With r²SCAN's bands fitted to HSE06's (with spin-orbit coupling), we obtain for LaGaSe₂ (lanthanum gallium selenide) (Pm) (temperature: 600, bands: hse06, doping: 19) a signed HSE06+SOC energy gap of the underlying bands (negative = overlap) of 0.96 eV.

With r²SCAN's bands fitted to HSE06's (with spin-orbit coupling), we obtain for lanthanum copper oxytelluride (P4/nmm) (temperature: 600, bands: hse06, doping: 19) a signed HSE06+SOC energy gap of the underlying bands (negative = overlap) of 2.00 eV.

Calculations on BiCdO₃ (bismuth cadmium oxide) (R3) (temperature: 900, bands: hse06, doping: 19) with r²SCAN's bands fitted to HSE06's (with spin-orbit coupling) yield a signed HSE06+SOC energy gap of the underlying bands (negative = overlap) of 1.76 eV.

Calculations on Sr₂Cu₂ZrS₅ (strontium copper zirconium sulfide) (C2/m) (temperature: 900, bands: hse06, doping: 19) with r²SCAN's bands fitted to HSE06's (with spin-orbit coupling) yield a signed HSE06+SOC energy gap of the underlying bands (negative = overlap) of 0.91 eV.

With r²SCAN's bands fitted to HSE06's (with spin-orbit coupling), we obtain for RhSbTe (P2₁3) (temperature: 600, bands: hse06, doping: 19) a signed HSE06+SOC energy gap of the underlying bands (negative = overlap) of 0.72 eV.

With r²SCAN's bands fitted to HSE06's (with spin-orbit coupling), we obtain for Sr₄Cu₂O₇ (strontium copper oxide) (P2₁/c) (temperature: 600, bands: hse06, doping: 19) a signed HSE06+SOC energy gap of the underlying bands (negative = overlap) of 2.21 eV.

With r²SCAN's bands fitted to HSE06's (with spin-orbit coupling), we obtain for AgZnInSe₃ (silver zinc indium selenide) (Cm) (temperature: 900, bands: hse06, doping: 19) a signed HSE06+SOC energy gap of the underlying bands (negative = overlap) of 0.90 eV.

With r²SCAN's bands fitted to HSE06's (with spin-orbit coupling), we obtain for lithium strontium orthosilicate (P3₁21) (temperature: 900, bands: hse06, doping: 19) a signed HSE06+SOC energy gap of the underlying bands (negative = overlap) of 6.47 eV.